First-principles data

formula, symmetry, system, method, result
Sr2P2S6, P2_1/c, -, DFT (r2SCAN), dν/dP of the highest-wavenumber mode 4.5 cm-1/GPa; Gruneisen parameter of the highest phonon mode 0.24; lowest Grüneisen parameter among modes from 50 cm-1 upward 0.05; B 32 GPa
TlSmTe2, R-3m, temp. 300 K, r2SCAN+rVV10, phonon thermal conductivity in the a direction inside one 100 nm grain 1.1 W/m·K; κL along b in a single 100 nm grain 1.1 W/m·K; lattice thermal conductivity along the c axis within a single 100 nm grain 0.77 W/m·K